Computed values

Q: What does DFT-r2SCAN give for the H–Cu complex (Hᵢ–Cu_Zn) in wurtzite ZnO (charge 0, atom: O with 1 H at 0.99 Å and 3 Zn at 2.03 to 2.04 Å, 1.0 Å from the defect)?
A: The ground-state Bader charge of O is -1.28 e and the Bader charge difference Δq of O (defective minus pristine crystal) is -0.01 e.